Within PBE, monoclinic zinc metagermanate (No. 12) (fixed ZnSnO3 cell) is found to have a mean distance to the nearest neighbour of 1.925 Å and a mean distance from the Ge site to its 6 nearest neighbours of 2.053 Å.